[r²SCAN+rVV10] bare Ge(100) in the p(2×2) buckled-dimer reconstruction, C atom (bonded to O, and to Ge of the surface) of intact adsorbed CO, at a coverage of 0.78/nm²: interatomic distance between bonded C and O atoms = 1.14 angstrom, r(C_ads–Ge_surf) = 1.96 angstrom, perpendicular height above the outermost heavy atom of the adsorbate-free substrate = 1.0 angstrom